Computed values

| Formula | Space group | Theory | Bulk elastic modulus [GPa] |
|---|---|---|---|
| monoclinic HfLa2CaP4 | P2/m | r²SCAN | 83 |
| orthorhombic PtIrSr | Imma | r²SCAN | 147 |
| CaCu3S3 | R-3 | r²SCAN | 71 |
| tetragonal Cu2Sr3O4Cl2 | I4/mmm | r²SCAN | 71 |